crystal & case & functional & remark & result \\
\hline
bare TiN(100) & reaction Hthd → thd* + H* (by O-H scission, with the H going to the surface's N; Hthd = 2,2,6,6-tetramethyl-3,5-heptanedione (enol)), 1.78 nm² cell & r2SCAN+rVV10 & a structure isn't fully relaxed & H–N separation at the saddle point for the bond that forms 1.41 angstrom; O–H separation at the saddle point for the bond that breaks 1.15 angstrom; minimum possible magnitude of the transition state's imaginary frequency 1157 cm-1; zero-point energy difference between the transition state and the separated reactants -0.15 eV \\
amorphous SiO2 with 4.1 OH per nm² & reaction O-H* + HfCp(NMe2)3 → O-Hf(C5H5)(NMe2)2* + HNMe2 (HfCp(NMe2)3 = (cyclopentadienyl)tris(dimethylamido)hafnium), 1.45 nm² cell & r2SCAN+rVV10 & one patch of a glass that a learned potential made; the slab has a lower form & H–N separation at the saddle point for the bond that forms 1.02 angstrom; Hf–O separation at the saddle point for the bond that forms 2.92 angstrom; O–H separation at the saddle point for the bond that breaks 1.85 angstrom; Hf–N separation at the saddle point for the bond that breaks 2.31 angstrom; minimum possible magnitude of the transition state's imaginary frequency 40 cm-1; zero-point energy difference between the transition state and the separated reactants 0.20 eV \\
Si3N4 (amorphous, 4.3 F and 4.3 NH per nm² of surface) & reaction N-H* + Hf(NMe2)4 → N-Hf(NMe2)3* + HNMe2 (Hf(NMe2)4 = tetrakis(dimethylamido)hafnium), A = 1.16 nm² per cell & r2SCAN+rVV10 & crowded by its periodic images; one patch of a glass that a learned potential made; the slab has a lower form & H–N separation at the saddle point for the bond that forms 1.44 angstrom; Hf–N separation at the saddle point for the bond that forms 2.24 angstrom; N–H separation at the saddle point for the bond that breaks 1.21 angstrom; Hf–N separation at the saddle point for the bond that breaks 2.19 angstrom; minimum possible magnitude of the transition state's imaginary frequency 924 cm-1; zero-point energy difference between the transition state and the separated reactants 0.05 eV \\